Computed values

| crystal | symmetry | functional | result |
|---|---|---|---|
| La$_5$Zr$_3$N$_8$ | R$\bar{3}$m, No. 166 | DFT (r2SCAN) | bare Drude plasma energy 4.56 eV; minimum unscreened plasma energy over polarizations 4.40 eV; energy of the lowest plasmon mode 1.70 eV; width of the transparent region above the plasmon frequency 0.00 eV; α$_s$ (opaque sample) 55 %; visible light transmittance of a 10 nm film 76 % |
| YSc$_2$MgIn$_4$ | R$\bar{3}$m, No. 166 | DFT (r2SCAN) | bare Drude plasma energy 3.94 eV; minimum unscreened plasma energy over polarizations 3.86 eV; energy of the lowest plasmon mode 12.37 eV; negative of the ratio of the real to the imaginary part of the permittivity at 633 nm 0.14; α$_s$ (opaque sample) 38 %; visible light transmittance of a 10 nm film 21 % |
| SrAuAs$_2$ | Cmcm, No. 63 | DFT (r2SCAN) | bare Drude plasma energy 5.35 eV; minimum unscreened plasma energy over polarizations 2.01 eV; energy of the lowest plasmon mode 12.36 eV; α$_s$ (opaque sample) 46 %; visible light transmittance of a 10 nm film 50 %; hyperbolic bandwidth 1.20 eV |
| TiCuAl$_2$ | P4/mmm, No. 123 | DFT (r2SCAN) | bare Drude plasma energy 4.71 eV; minimum unscreened plasma energy over polarizations 3.87 eV; energy of the lowest plasmon mode 16.95 eV; α$_s$ (opaque sample) 42 %; visible light transmittance of a 10 nm film 18 %; hyperbolic bandwidth 0.00 eV |